Simulation summary

Within ωB97M-V/SMD//B3LYP-D4 with no outer waters, [AgCl2]⁻ dissolved in water (linear geom., spin mult. 1) is found to have an Ag charge in Knizia's intrinsic atomic orbital scheme of 0.58 e and an average IAO charge per Cl ligand of -0.79 e.